DFT results

At the r2SCAN+D3(BJ) level, C4H8N2S4 in C2/m shows a lowest optical phonon at the zone centre (negative if imaginary) of 37.55 cm⁻¹.

According to rVV10, triclinic C$_{14}$N$_2$H$_6$SeS in No. 1 (under 3 GPa pressure) has a lowest optical phonon at the zone centre (negative if imaginary) of 62.55 cm⁻¹.

At the PBEsol level, Co2IrAl4 in R-3m shows a lowest optical phonon at the zone centre (negative if imaginary) of 154.0 cm⁻¹.

At the PET-OMat-S (machine-learned potential) level, RuCu3Al3 in R3m shows a lowest optical phonon at the zone centre (negative if imaginary) of 51.15 cm⁻¹.

At the MACE-MPA-0 (machine-learned potential) level, tetragonal Pd$_5$PtAs in No. 123 shows a lowest optical phonon at the zone centre (negative if imaginary) of 80.11 cm⁻¹.

At the PET-MAD-S 1.6 (machine-learned potential) level, orthorhombic SnTa$_5$ in No. 65 shows a lowest optical phonon at the zone centre (negative if imaginary) of 54.75 cm⁻¹.

At the PET-OMat-S (machine-learned potential) level, rhombohedral Cu$_7$W$_6$ in No. 166 shows a lowest optical phonon at the zone centre (negative if imaginary) of 73.68 cm⁻¹.

According to vdW-DF-C09, tetragonal Y$_2$SrH$_8$ in No. 123 has a lowest optical phonon at the zone centre (negative if imaginary) of -956.8 cm⁻¹.

According to r²SCAN, NiAs-type TiTe in No. 194 has a lowest optical phonon at the zone centre (negative if imaginary) of 126.9 cm⁻¹.

According to SevenNet-l3i5 (machine-learned potential), hexagonal CuSn$_6$TeSe in No. 174 has a lowest optical phonon at the zone centre (negative if imaginary) of -70.24 cm⁻¹.

According to SevenNet-l3i5 (machine-learned potential), tetragonal WTl$_4$O$_5$ in No. 79 (remark: doubtful) has a lowest optical phonon at the zone centre (negative if imaginary) of 35.27 cm⁻¹.

At the PET-OMat-S (machine-learned potential) level, tetragonal Al$_4$Pd$_5$Sc in No. 123 shows a lowest optical phonon at the zone centre (negative if imaginary) of 55.46 cm⁻¹.